low-cristobalite SiO₂ (101) facet terminated by single silanols at 4.9/nm², Si atom (in C4H11OSi; bonded to O and 2 C, and to O of the surface) of the adsorbed product of the step O-H* + SiMe3(OEt) → O-SiMe2(OEt)* + CH4, surface coverage 0.61 nm⁻² by r2SCAN ΔSCF on r2SCAN+rVV10 geometries (remark: not checked against measurements; the product may have lower forms) => core-level Si 2p3/2 binding-energy shift (relative to Si bonded to O and 3 C in gaseous SiMe3(OEt)) 1.36 eV, initial-state part of the Si 2p3/2 shift (relative to Si bonded to O and 3 C in gaseous SiMe3(OEt)) 1.80 eV, final-state (screening) part of the Si 2p3/2 shift (relative to Si bonded to O and 3 C in gaseous SiMe3(OEt)) -0.44 eV
H–Si(100)(2×1) with one Si–H bond per dimer atom, Si atom (in Cl5Si2; bonded to 2 Cl and Si, and to Si of the surface) of the adsorbed product of the step Si-H* + Si2Cl6 → Si-Si(SiCl3)Cl2* + HCl (SiCl3 = trichlorosilyl), surface coverage 0.85 nm⁻² by r2SCAN ΔSCF on r2SCAN+rVV10 geometries (remark: not checked against measurements; the product may have lower forms) => core-level Si 2p3/2 binding-energy shift (relative to Si bonded to 3 Cl and Si in gaseous Si2Cl6) -2.89 eV, initial-state part of the Si 2p3/2 shift (relative to Si bonded to 3 Cl and Si in gaseous Si2Cl6) -1.04 eV, final-state (screening) part of the Si 2p3/2 shift (relative to Si bonded to 3 Cl and Si in gaseous Si2Cl6) -1.85 eV
clean α-Al₂O₃(0001), Si atom (in C3H9OSi; bonded to O and 2 C, and to O of the surface) of reacted SiMe3(OMe) (split into C3H9OSi (on Al and O) and CH3 (on Al)), surface coverage 0.73 nm⁻² by PBEsol ΔSCF on r2SCAN+rVV10 geometries (remark: not checked against measurements; other products may be lower) => core-level Si 2p3/2 binding-energy shift (relative to Si bonded to O and 3 C in gaseous SiMe3(OMe)) 0.83 eV
adsorbate-free Ru(0001), Si atom (in C3H9Si; bonded to 3 C, and to 3 Ru of the surface) of reacted SiHMe3 (split into C3H9Si (on Ru) and H (on Ru)), surface coverage 0.99 nm⁻² by PBEsol ΔSCF on r2SCAN+rVV10 geometries (remark: not checked against measurements; other products may be lower) => core-level Si 2p3/2 binding-energy shift (relative to Si bonded to H and 3 C in gaseous SiHMe3, after adding the adsorbate-free surface's work function) -1.12 eV